DFT results

[PET-OMat-S+D3(BJ) (machine-learned potential)] Au4InBi (R3): volume per atom = 20.4 A^3/atom
[PBEsol] Ta2CrV2N5 (P3m1), +1% uniaxial strain along [0001]: volume per atom = 9.3 A^3/atom
[r²SCAN] rock salt SnAs (Fm-3m), at 4 GPa: N(E) within ~0.2 eV of E_F = 0.288 states/eV per atom, average electron speed at the Fermi level = 15.80 10⁵ m/s
[MACE-MPA-0 (machine-learned potential)] In2Ga2P3As (R3m): volume per atom = 24.5 A^3/atom